DFT results

crystal & space group & case & method & change in total relaxation volume on association of the two defects [Å3] & maximum host-atom displacement [Å] & net Bader charge of boron [e] & minimum B-Cu distance [Å] & net Bader charge of hydrogen [e] & minimum H-Cu distance [Å] \\
\hline
cubic Cu & Fm-3m, no. 225 & B-H interstitial pair, 108-site supercell, B–H distance 5.08 Å, no shared host neighbors, B coordinated by 6 Cu and H by 6 Cu & r2SCAN & 0.2 & 0.16 & -0.25 & 1.94 & -0.28 & 1.81 \\